Calculations on an O vacancy with added NH near the interface of amorphous SiO2 on amorphous InGaZnO4 (model 2) (6.6 Å into the amorphous InGaZnO4 from interface 1) with HSE06 (remark: one site in one model; a nearby site is lower; a lower state of another sort isn't counted; a lower structure may be missing; the passivant doesn't stay bonded at the defect; not checked against measurements) yield a dissociation energy into the defect plus a free NH radical (positive if bound), charge +2 conserved of 2.65 eV, an E_b vs. free NH radical (E_F = E_VBM of a-InGaZnO4, positive if bound) of 2.65 eV and a binding energy with respect to the gas-phase NH radical (positive when bound) for a Fermi level in the middle of the amorphous InGaZnO4 band gap of 3.80 eV.

With r2SCAN, we obtain for a single oxygen vacancy with an added NH unit near the amorphous Al2O3/amorphous InGaZnO4 heterointerface (0.7 Å deep in a-InGaZnO4, measured from interface 2) (remark: one site in one model; not checked against measurements) a dissociation energy into the defect plus a free NH radical (positive if bound), charge +1 conserved of 4.89 eV and a dissociation energy into the defect plus a free NH radical (positive if bound), charge 0 conserved of 5.89 eV.